DFT results

Q: What does GGA-PBE give for bct carbon (I4/mmm, No. 139)?
A: The compression modulus is 386 GPa.
Experiment gives C (diamond, Fd-3m) a bulk modulus of 442 GPa.

Task: estimate the MACE-MPA-0 (machine-learned potential) result for rhombohedral barium lanthanum ruthenium oxide Ba₂LaRuO₆ (R3̄, No. 148) (remark: not the ground state).
Answer: compression modulus 122 GPa

Q: What does PET-OMat-S (machine-learned potential) give for rhombohedral Zr₂FeNi₃ intermetallic (R3̄m, No. 166)?
A: The compression modulus is 127 GPa.

Task: estimate the MACE-MPA-0 (machine-learned potential) result for CoNi4Si10 (R-3m).
Answer: compression modulus 174 GPa

Task: estimate the GGA-PBEsol result for trigonal gallium aluminum antimonide Ga₂AlSb₃ (P3m1, No. 156).
Answer: compression modulus 53 GPa

Q: What does GGA-PBE give for NaCl-type ZrB (Fm-3m) (on the lattice of ZrC)?
A: The compression modulus is 250 GPa.

Task: estimate the SevenNet-l3i5 (machine-learned potential) result for trigonal ordered CdS₀.₂₅Se₀.₂₅Te₀.₅ (P3m1, No. 156) (P3m1 configuration, 30% heteroatomic pairs).
Answer: compression modulus 38 GPa

Q: What does MACE-MPA-0 (machine-learned potential) give for Ba2SnPbO6 (P4/mmm)?
A: The compression modulus is 113 GPa.